DFT results

Calculations on tetragonal BeLi2SiTe4 (space group I-4, No. 82) with r²SCAN yield a magnetization M of 0.0 μ_B/atom.
Calculations on orthorhombic PbYLi (space group Pnma, No. 62) with r²SCAN yield a magnetization M of 0.0 μ_B/atom.
Calculations on cubic RhMgAs (space group F-43m, No. 216) with r²SCAN yield a magnetization M of 0.0 μ_B/atom.
With r²SCAN+rVV10, we obtain for LaZnAl (space group Imma) a magnetization M of 0.0 μ_B/atom.